| Formula | System | Functional | Remark | O 1s binding energy shift with respect to the corresponding site in the pristine bulk [eV] | O 1s core-level binding energy shift relative to the average over O sites in the perfect crystal [eV] |
|---|---|---|---|---|---|
| A-type La2O3 | O vacancy next to a Zr-for-La substitution, charge +3, on the O site with 4 La at 2.37 to 2.45 Å, atom: O with 1 Zr at 2.17 Å and 4 La at 2.65 to 2.83 Å, 2.2 Å from the defect | HSE06 ΔSCF on r2SCAN geometries | such values missed their lab check | 0.68 | 0.42 |